Calculated properties

Within HSE, ferrobustamite (Ca₅FeSi₆O₁₈) is found to have an electronic permittivity of 2.69, a refractive index of 1.64, a birefringence of 0.016, a reflectance below the gap of 0.059 and an electronic polarisability of 33.2 Å³ per formula unit.